DFT results

Compound & System & Theory & Remark & Frequency of the highest harmonic H mode [cm^-1] & Bader charge of the hydrogen atom [e] \\
\hline
an O vacancy holding one H in amorphous In-Sc oxide (In:Sc = 5:1) & charge +1, with H bonded to In at 1.80 Å, In at 2.35 Å, In at 2.41 Å, and 2.63 Å from the nearest O & DFT (r2SCAN) & a learned potential made the glass; this method's wavenumbers just missed their lab check & 1522 & -0.45 \\
interstitial hydrogen in amorphous tin zinc oxide (Sn:Zn = 2:1) & charge: -1, H–Sn bond: 1.69 Å, nearest O to H: 2.31 Å & DFT (r2SCAN) & a learned potential made the glass; this method's wavenumbers just missed their lab check & 1952 & -0.30 \\
interstitial H in amorphous In-Ga oxide (In:Ga = 1:2) & charge -1, with H bonded to Ga at 1.72 Å, In at 2.11 Å, and 2.43 Å from the nearest O & DFT (r2SCAN) & a learned potential made the glass; this method's wavenumbers just missed their lab check & 1386 & -0.50 \\